1. wurtzite zinc oxide, substitutional lithium impurity at the zinc site neighboring a substitutional silver impurity at the zinc site, charge 0, spin 1, about Cs symmetry, nucleus: Ag with 4 O at 2.10 to 2.12 Å, part of the defect and with the most spin: r2SCAN on HSE06 geometries (remark: transition-metal guests' couplings missed their lab check; the orbital term is left out, and may be large) isotropic ¹⁰⁷Ag hyperfine coupling a 68.9 MHz, axial ¹⁰⁷Ag hyperfine coupling b (A∥ = a + 2b) -7.71 MHz
2. baddeleyite-type hafnium oxide, substitutional silver impurity at the hafnium site, charge 0, spin 1/2, about C1 symmetry, nucleus: Ag with 4 O at 1.94 to 2.01 Å, part of the defect, 3.0 Å from the atom with the most spin: DFT-HSE06 (remark: transition-metal guests' couplings missed their lab check) isotropic ¹⁰⁷Ag hyperfine coupling a 2.48 MHz, axial ¹⁰⁷Ag hyperfine coupling b (A∥ = a + 2b) -0.48 MHz